Computed values

compound & system & functional & remark & coverage-averaged reaction energy, 0 → this coverage [eV] \\
\hline
F-exchanged Si(100)-(2×1):Br (one Br per dimer atom) with 3.4 Br per nm² converted to F & reaction Br(surface) + 1/2 F2(g) → F(surface) + 1/2 Br2(g), A = 1.18 nm² per surface cell & rev-vdW-DF2//r²SCAN+rVV10 & r2SCAN+rVV10 missed its lab check on metals & -2.39 \\